* Se in P3_121, (0001) plane strained biaxially by +2%: PBE+D3(BJ) (remark: doubtful) average electronic part of the relative permittivity 18.10; vs measured: unstrained Se (P3121): electronic permittivity = 10.6 (along c, crystalline, infrared)